DFT-r2SCAN gives an extra Cl atom in amorphous W4N (in one cell, at the most stable site, with nearby atoms W 2.38, W 2.38, W 2.55, W 2.57, N 2.64, N 2.68, N 2.69, N 2.70 Å away, without zero-point energy) (remark: not checked against measurements; a learned potential made the glass) a solution energy at the most stable site (per atom, from Cl2 gas) of 0.33 eV. PBEsol on rescaled r2SCAN geometries predicts that an extra H atom in amorphous W64B20N16 (mean over cells, without zero-point energy) (remark: not checked against measurements; a learned potential made the glass) has a solution energy at the most stable site (per atom, from H2 gas) of -0.22 eV. RPBE on rescaled r2SCAN geometries gives one additional F atom incorporated in an amorphous Ti47N33O20 matrix (single cell, most stable site, neighbours Ti 1.95, Ti 2.02, O 2.51 Å, no ZPE) (remark: not checked against measurements; a site's energy may be too low, if the glass itself settled; a most stable site has a host atom moved to another place, and a lower one may have been missed; a learned potential made the glass) a solution energy at the most stable site (per atom, from F2 gas) of -4.14 eV.